DFT results

| Compound | Case | Method | Remark | Nuclear quadrupole coupling constant C_Q of ¹⁷O [MHz] |
|---|---|---|---|---|
| amorphous InGaZnO4 of low density (5.53 g/cm³) | O atom (bonded to 1 Ga and 2 Zn; to 1 In, 1 Ga and 2 Zn without the defect; 2.61 Å from the defect) at an O vacancy holding one H (charge -1; as H on metal; the missing O was bonded to 1 Ga and 2 Zn; nearest metals Ga at 1.8 Å, Zn at 2.1 Å, Zn at 2.6 Å, In at 2.9 Å and Ga at 3.1 Å) | LAK on r2SCAN geometries | such values missed their lab check; a learned potential made the glass; the structure isn't a minimum in HSE06; it may ionize in a larger cell; metals trap two of the electrons, and in HSE06 such forms are almost never as stable as charge +1; includes a lasting rearrangement of the glass | 4.02 |